Calculated properties

We ran r²SCAN on Sc6Sn2N (Fm-3m) and found that its calculated energy gap is 0.00 eV.

When UWC2 (Pnma) is calculated with r²SCAN, the calculated energy gap is 0.00 eV.

When C18H20Ag2N8 (P-1) is calculated with HSE, the calculated energy gap is 3.75 eV.

When CaCu2SiSe4 (I-42m) is calculated with r²SCAN, the calculated energy gap is 1.54 eV.

When Cs3WCl7 (P4/mbm) is calculated with HSE, the calculated energy gap is 1.40 eV.

When NaCuThTe3 (Cmcm) is calculated with HSE, the calculated energy gap is 1.56 eV.

When disodium rhodizonate (NaC3O3) is calculated with HSE, the calculated energy gap is 1.42 eV.

When Ni2FeGe (F-43m) is calculated with HSE, the calculated energy gap is 0.00 eV.

When C14H12O4S (Cc) is calculated with HSE, the calculated energy gap is 3.54 eV.

We ran HSE on LaMoO4 (C2/c) and found that its calculated energy gap is 1.44 eV.

When MgPd14Ag (Amm2) is calculated with r²SCAN, the calculated energy gap is 0.00 eV.

We ran HSE on VRuP (P21/m) and found that its calculated energy gap is 0.00 eV.

We ran HSE on C5H4O3N2 (Cmc21) and found that its calculated energy gap is 4.08 eV.

When Pd6PtCu5 (Cmmm) is calculated with r²SCAN, the calculated energy gap is 0.00 eV.

We ran HSE on CsTlMnCl4 (P21/m) and found that its calculated energy gap is 4.58 eV.

When GdNpCl6 (C2) is calculated with r²SCAN+rVV10, the calculated energy gap is 1.66 eV.